Computed values

| crystal | space group | functional | direct absorption onset at α = 1 μm⁻¹ [eV] | calculated E_onset − Eg [eV] | direct absorption onset at α = 10 μm⁻¹ [eV] | direct absorption coefficient at 589 nm [per μm] | maximum theoretical PV efficiency for a 0.5-micrometer-thick absorber (direct absorption only) [%] |
|---|---|---|---|---|---|---|---|
| monoclinic PaNa₅O₅ | C2/m | r2SCAN shifted to the HSE06 gap | 4.58 | 0.56 | 5.52 | 0.00 | 0.0 |